Crystal & Space group & Case & Functional & Result \\
\hline
V3MoSe8 & Pm & - & r2SCAN+rVV10 & transport spin polarization 5 % \\
GdZrAu2Ga2 & P-6m2 & - & r2SCAN & ε′(633 nm) 4.4; imaginary part of the dielectric constant at a wavelength of 633 nm 21 \\
BaMn$_{3}$O$_{12}$P$_{3}$ & Imma, orthorhombic & - & r2SCAN+U & b-axis hole mass m$_{h}$,b 3.6 m₀; hole effective mass along the c axis 4.8 m₀; effective mass of holes in the a direction 5.8 m₀ \\
Rh$_{5}$Sb$_{3}$Y$_{2}$ & Cmc2$_{1}$, orthorhombic & - & r2SCAN & calculated band gap including spin-orbit coupling 0.00 eV \\
MnNbTa$_{2}$ & P4/mmm, tetragonal & - & r2SCAN & absorption cross section per particle volume (C$_{abs}$/V) for a small sphere immersed in water, 400 to 700 nm 11 μm²/μm³; absorption cross section per particle volume (C$_{abs}$/V) for a small sphere immersed in water, 700 to 1350 nm 4.3 μm²/μm³ \\
NiRhS$_{4}$V & Imma, orthorhombic & - & r2SCAN & zz component of the Ni electric-field-gradient tensor in its principal axis system -3.07 ×10²¹ V/m²; Ni quadrupolar asymmetry parameter η$_{Q}$ 0.94; Ni quadrupolar coupling constant C$_{Q}$ (absolute value) 12.0 MHz; highest zero-field quadrupole resonance frequency of the Ni nuclei 6.83 MHz; zz component of the Rh electric-field-gradient tensor in its principal axis system -1.96 ×10²¹ V/m²; Rh quadrupolar asymmetry parameter η$_{Q}$ 0.00 \\
Ag$_{4}$Ba$_{3}$In$_{4}$ & Immm, orthorhombic & - & r2SCAN & stiffness coefficient c$_{11}$ 45.5 GPa; stiffness coefficient c$_{12}$ 24.9 GPa; stiffness coefficient c$_{13}$ 35.1 GPa; stiffness coefficient c$_{22}$ 63.4 GPa; stiffness coefficient c$_{23}$ 40.4 GPa; stiffness coefficient c$_{33}$ 60.3 GPa \\
RbCe2Br8 & P-1 & - & r2SCAN+U & calculated full band gap of the gapped spin channel 2.22 eV \\
Ag$_{3}$CuZn$_{4}$ & P4/mmm, tetragonal & - & r2SCAN & per-atom electron population of the occupied Cu(3d) states 9.8; centre of gravity of the occupied Cu 3d states with respect to the Fermi energy -3.45 eV; per-atom electron population of the occupied Ag(4d) states 9.9; centre of gravity of the occupied Ag 4d states with respect to the Fermi energy -5.41 eV; per-atom electron population of the occupied Zn(3d) states 10; centre of gravity of the occupied Zn 3d states with respect to the Fermi energy -7.82 eV \\
AgIrScZr & F-43m, cubic & - & r2SCAN & mean atomic volume 18.4 Å^3/atom \\
Mg$_{2}$SSb & R-3m, rhombohedral & 121Sb nuclear gamma resonance (NGR) spectrum & r2SCAN & Sb isomer shift δ (vs. InSb) -0.43 mm/s; quadrupolar coupling constant at the Sb nucleus 9.80 mm/s; zz component of the Sb electric-field-gradient tensor in its principal axis system -22.3 ×10²¹ V/m²; Sb quadrupolar asymmetry parameter η$_{Q}$ 0.00 \\
AuMn$_{2}$Rh & Pmmm, orthorhombic & - & r2SCAN & ΔE$_{f}$ -0.43 eV atom⁻¹ \\
S$_{2}$Sc$_{4}$Zn & Cmcm, orthorhombic & - & r2SCAN & d$_{NN}$(Sc–S) 2.53 Å; d$_{NN}$(Sc–Zn) 2.77 Å \\
WFe4Al5 & P4/mmm & - & r2SCAN & total magnetic moment per atom 0.00 μB per atom \\
CuGaPd$_{6}$ & P4/mmm, tetragonal & - & r2SCAN & mean net atomic charge of Pd from Bader analysis -0.17 e; mean net atomic charge of Cu from Bader analysis 0.31 e; mean net atomic charge of Ga from Bader analysis 0.70 e \\
KMnP & P4/nmm, tetragonal & - & r2SCAN+rVV10 & m$_{h}$* (ab plane) 0.51 m₀ \\